Relaxed structures from a DFT study of an adlayer of acac on Pt(111)

They can include metastable forms and reference structures, such as a clean host or a free molecule. Learned potentials proposed many of the starting structures, and made any amorphous part.

A slab (C55H77O22Pt100), relaxed in rev-vdW-DF2 with the first 50 atoms held:
254
Lattice="13.9799 0 0 -6.99 12.107 0 0 0 27.5" pbc="T T F"
Pt 0 0 6
Pt 2.796 0 6
Pt 5.592 0 6
Pt 8.388 0 6
Pt 11.184 0 6
Pt -1.398 2.421 6
Pt 1.398 2.421 6
Pt 4.194 2.421 6
Pt 6.99 2.421 6
Pt 9.786 2.421 6
Pt -2.796 4.843 6
Pt 0 4.843 6
Pt 2.796 4.843 6
Pt 5.592 4.843 6
Pt 8.388 4.843 6
Pt -4.194 7.264 6
Pt -1.398 7.264 6
Pt 1.398 7.264 6
Pt 4.194 7.264 6
Pt 6.99 7.264 6
Pt -5.592 9.686 6
Pt -2.796 9.686 6
Pt 0 9.686 6
Pt 2.796 9.686 6
Pt 5.592 9.686 6
Pt 0 1.614 8.283
Pt 2.796 1.614 8.283
Pt 5.592 1.614 8.283
Pt 8.388 1.614 8.283
Pt 11.184 1.614 8.283
Pt -1.398 4.036 8.283
Pt 1.398 4.036 8.283
Pt 4.194 4.036 8.283
Pt 6.99 4.036 8.283
Pt 9.786 4.036 8.283
Pt -2.796 6.457 8.283
Pt 0 6.457 8.283
Pt 2.796 6.457 8.283
Pt 5.592 6.457 8.283
Pt 8.388 6.457 8.283
Pt -4.194 8.878 8.283
Pt -1.398 8.878 8.283
Pt 1.398 8.878 8.283
Pt 4.194 8.878 8.283
Pt 6.99 8.878 8.283
Pt -5.592 11.3 8.283
Pt -2.796 11.3 8.283
Pt 0 11.3 8.283
Pt 2.796 11.3 8.283
Pt 5.592 11.3 8.283
Pt 1.381 0.813 10.492
Pt 4.197 0.826 10.536
Pt 9.766 0.811 10.505
Pt -0.007 3.228 10.526
Pt 5.578 3.235 10.529
Pt 8.376 3.265 10.541
Pt -1.386 5.66 10.536
Pt 4.189 5.656 10.537
Pt 9.778 5.65 10.524
Pt -2.768 8.05 10.525
Pt 2.77 8.069 10.54
Pt -4.209 10.482 10.508
Pt -1.402 10.494 10.508
Pt 1.394 10.497 10.503
Pt 6.954 0.794 10.575
Pt 12.553 0.812 10.569
Pt 2.816 3.245 10.567
Pt 11.204 3.213 10.557
Pt 1.434 5.657 10.595
Pt 7.011 5.678 10.575
Pt 0.012 8.03 10.599
Pt 5.604 8.082 10.572
Pt 8.365 8.107 10.599
Pt 4.22 10.493 10.558
Pt 6.982 10.487 10.577
Pt 2.777 0.024 12.733
Pt -2.799 9.675 12.748
Pt 0.004 0.013 12.778
Pt 8.364 0.032 12.801
Pt 1.404 2.422 12.787
Pt 6.971 2.441 12.787
Pt 9.745 2.45 12.781
Pt -0.003 4.84 12.778
Pt 5.568 4.847 12.777
Pt 11.177 4.837 12.765
Pt -4.192 7.268 12.764
Pt 4.157 7.295 12.774
Pt -0.024 9.72 12.762
Pt 2.768 9.719 12.774
Pt 11.118 0.05 12.865
Pt -1.375 2.415 12.918
Pt 4.19 2.402 12.904
Pt 2.763 4.85 12.931
Pt 8.372 4.858 12.943
Pt -1.429 7.243 12.942
Pt 6.953 7.262 12.923
Pt -5.546 9.701 12.923
Pt 5.547 9.738 12.943
Pt -1.421 12.091 12.899
Pt 1.373 7.334 12.997
H 4.519 7.186 14.823
H 0.116 0.189 14.914
O -5.457 10.374 14.907
O -2.017 11.593 14.862
O 9.987 0.064 15.017
H 9.046 2.486 15.041
O -1.112 2.603 14.987
H 6.874 3.622 15
H 0.601 4.75 15.034
O 8.83 5.232 14.98
O -1.432 7.492 15.007
H 1.429 9.944 15.024
H 10.826 2.686 15.144
H -1.441 4.741 15.123
O 3.088 4.711 15.133
H -3.107 5.397 15.107
O 1.484 7.216 15.114
O 7.167 7.292 15.08
H 9.436 7.852 15.129
H 5.336 12.026 15.075
H 6.668 1.432 15.182
H 1.862 1.876 15.164
O 4.481 2.439 15.167
H 3.39 8.972 15.179
H -0.256 9.368 15.208
O 5.917 9.609 15.218
H -3.165 8.97 15.333
H 0.655 12.072 15.3
H 5.008 5.604 15.397
C 13.214 0.3 15.601
H 2.749 0.419 15.607
C 9.936 2.355 15.696
C -2.176 5.308 15.708
C 4.954 6.657 15.714
C 0.726 9.45 15.715
H 3.498 10.632 15.691
C 6.882 0.566 15.826
C -4.098 8.604 15.805
C -0.968 1.715 15.947
C 9.99 0.91 16.021
C 2.474 1.424 15.979
C 7.115 3.901 16.04
C -1.701 6.677 15.987
C 6.304 7.166 15.968
C 1.189 8.077 16.044
C 3.71 9.595 16.037
C -4.981 9.78 15.966
C -1.342 11.868 15.951
C 3.707 2.228 16.117
C 0.915 4.488 16.059
C 2.371 4.546 16.138
C 8.289 4.803 16.089
C 5.147 9.447 16.179
H 0.607 3.462 16.309
H 6.261 4.423 16.487
H 6.41 11.802 16.489
H 9.841 2.984 16.585
H -2.403 4.747 16.619
H 4.284 6.779 16.571
H 0.623 10.062 16.617
H 7.281 3.021 16.671
H 7.272 0.863 16.804
H 0.403 5.101 16.811
H -3.862 8.147 16.77
H 1.905 1.359 16.912
H 3.124 9.373 16.929
H -2.745 10.785 17.12
C -5.239 10.369 17.206
H -5.749 11.331 17.208
C -1.827 11.373 17.154
C 9.853 0.434 17.324
C -0.99 2.175 17.259
H 5.072 3.304 17.319
C 8.838 5.206 17.306
H 9.644 5.942 17.292
C -1.595 7.211 17.278
C 6.618 7.698 17.343
C 4.031 2.979 17.399
H -1.154 3.235 17.443
C 3.139 4.321 17.447
C 1.283 7.648 17.379
H 7.682 7.967 17.387
H -1.484 8.295 17.358
H 3.905 5.109 17.49
C 5.772 9.032 17.531
H 2.595 11.497 17.479
H 1.458 6.589 17.553
H 6.474 9.841 17.792
O 5.753 5.634 18.289
O 13.132 0.1 18.436
C 13.117 1.35 18.445
C -1.172 11.518 18.434
C 9.968 1.252 18.512
O 10.489 2.382 18.511
C -1.692 6.447 18.513
C 6.352 6.68 18.475
O 1.413 9.723 18.547
C -4.973 9.802 18.505
O 6.847 0.076 18.643
C 8.567 4.543 18.571
O -1.582 5.213 18.563
O 4.019 7.857 18.626
C 1.292 8.486 18.565
C 4.696 8.878 18.608
C 3.894 2.195 18.725
O 7.723 3.646 18.733
C 2.312 4.429 18.744
O -4.532 8.646 18.705
O 1.138 4.122 18.79
O 2.889 1.552 18.986
H 4.429 10.939 19.086
H 5.865 1.666 19.336
H -2.501 10.031 19.35
H 5.513 3.339 19.595
H 10.407 4.507 19.642
C 4.529 9.973 19.603
C -1.829 10.851 19.625
H 7.597 10.989 19.643
C 5.053 2.343 19.658
H -1.084 3.094 19.737
C 9.416 4.973 19.747
H 3.368 6.008 19.716
C -5.331 10.666 19.695
H -4.748 11.6 19.681
H 2.093 11.784 19.745
C 9.484 0.691 19.832
C -0.748 2.054 19.776
H 9.551 6.061 19.77
C 6.868 7.058 19.839
C -1.934 7.238 19.776
H -2.984 7.567 19.796
H 7.847 7.552 19.781
H -1.334 8.153 19.794
C 3.034 4.984 19.942
H 0.81 6.781 19.872
C 1.226 7.795 19.915
H 0.316 2.041 20.069
H 8.681 1.357 20.183
H 3.947 4.423 20.165
H 5.456 10.08 20.193
H -2.419 11.61 20.165
H 2.248 7.744 20.313
H 6.165 7.763 20.312
H 3.669 9.78 20.253
H -1.041 10.499 20.304
H 12.668 1.485 20.528
H 6.912 6.158 20.465
H 10.305 0.74 20.564
H 0.639 8.417 20.602
H -5.135 10.115 20.623
H 4.754 2.084 20.681
H 8.954 4.621 20.678
H -1.716 6.617 20.654
H 2.36 4.975 20.805
